Calculated properties

With DFT (r2SCAN), we obtain for interstitial H at the Σ9 (221)[1-10] symmetric tilt grain boundary in fluorite CoSi2 (0.79 solute atoms/nm²) a shortest H–Co interatomic distance of 1.58 Å, a Bader charge on the hydrogen solute of -0.21 e and an expansion normal to the boundary relative to the clean boundary of 0.00 Å.